[transition-state theory on rev-vdW-DF2//r2SCAN+rVV10 (no better than guessing on published processes)] bare Ru(0001) versus amorphous SiO2 with 4.1 OH per nm², initial uptake of (benzene)(1,3-cyclohexadiene)ruthenium after the inhibitor acetylacetone (enol) (100 Pa; a full layer wherever it stays), precursor at 10 Pa (remark: this method missed its lab check on sticking probabilities; first steps on ideal surfaces, not a film's selectivity; one patch of a glass that a learned potential made; the limits are for a further step that takes 1 s or no time; the slab has a lower form; this approach missed its lab check on selectivity; uptake on Ru(0001) may be too high; uptake on SiO2 may be too low): lower limit of log10 of the uptake rate on Ru(0001) over that on SiO2 (150 °C) = -5.7, lower limit of log10 of the uptake rate on Ru(0001) over that on SiO2 (250 °C) = -4.5, lower limit of log10 of the uptake rate on Ru(0001) over that on SiO2 (350 °C) = -3.8, upper limit of log10 of the uptake rate on Ru(0001) over that on SiO2 (150 °C) = -2.3, upper limit of log10 of the uptake rate on Ru(0001) over that on SiO2 (250 °C) = 0.8, upper limit of log10 of the uptake rate on Ru(0001) over that on SiO2 (350 °C) = 2.9